First-principles data

bare (10-10) β-Si3N4, surface N atom (bonded to 4 Si; 1.9 Å below the surface's top heavy atom; one of 3 alike) / r²SCAN+rVV10 / shortest bond length N-Si: 1.84 Å / longest bond length N-Si: 2.11 Å